{"formula": "N2O* → NO* + N* on Rh(111) precovered with 9.9 CO/nm²", "case": "slab cell with a surface area of 1.01 nm²", "xc": "rev-vdW-DF2", "remark": "the barrier may be too high, as the path starts above the reactants' lowest state; the barrier may be too low, as DFT didn't follow the whole path; an earlier saddle may be higher", "N–N separation in the transition state of the bond undergoing scission [angstrom]": 2.10, "magnitude of the TS imaginary frequency with the slab atoms held fixed [cm-1]": 31, "Bader charge on the adsorbate in the transition state (net) [e]": -0.29, "zero-point energy contribution to the forward activation barrier [eV]": -0.07}
{"formula": "the reaction N2H4* → 2 NH2* on Ir(211) precovered with 1.8 CH2CHCH2 per nm²", "case": "1.09 nm² cell", "xc": "rev-vdW-DF2", "N–N separation in the transition state of the bond undergoing scission [angstrom]": 1.79, "magnitude of the TS imaginary frequency with the slab atoms held fixed [cm-1]": 436, "Bader charge on the adsorbate in the transition state (net) [e]": 0.04, "zero-point energy contribution to the forward activation barrier [eV]": -0.09}
{"formula": "reaction N2H4* → 2 NH2* on Ru(10-15) precovered with 1.2 dmpd per nm²", "case": "1.69 nm² cell, dmpd: 2,4-dimethylpentadienyl", "xc": "rev-vdW-DF2", "N–N separation in the transition state of the bond undergoing scission [angstrom]": 1.86, "magnitude of the TS imaginary frequency with the slab atoms held fixed [cm-1]": 462, "Bader charge on the adsorbate in the transition state (net) [e]": -0.10, "zero-point energy contribution to the forward activation barrier [eV]": -0.12}